We ran r²SCAN on Mo substituting for Si at the interstitial-type Frank partial in Si (elemental silicon) in #227 (Burgers vector 1/3⟨111⟩, line along ⟨110⟩, fault plane (111), core structure: 5/7 ring, with every atom fourfold, one defect per 15.4 Å of line) (remark: this method missed its lab check) and found that its dislocation binding energy for a Fermi level 0.16 eV above the valence band maximum, positive if attractive is 1.50 eV and its dislocation binding energy for a Fermi level 0.42 eV above the valence band maximum, positive if attractive is 1.47 eV.

When Ga_Si substitutional defect in the Si core of a pure-edge Lomer dislocation in SiC (carborundum) in #216 (Burgers vector 1/2⟨110⟩, line along ⟨110⟩, glide plane (001), core structure: 5/7 ring, one defect per 12.3 Å of line) is calculated with r²SCAN (remark: this method missed its lab check in Si; the crystal between the cell's cores is strongly sheared), the dislocation binding energy for a Fermi level 0.34 eV above the valence band maximum, positive if attractive is 0.75 eV and the dislocation binding energy for a Fermi level 1.66 eV above the valence band maximum, positive if attractive is 0.74 eV.